the reaction Ir(MeCp)(cod)(g) + 4/11 (CH3)3CNH2(g) → Ir(s) + 1.886 cod(g) + 4/11 HCN(g), cod: 1,5-cyclooctadiene by ωB97M-V with measured sublimation enthalpies (remark: this method missed its lab check) → reaction enthalpy at 298 K 1.06 eV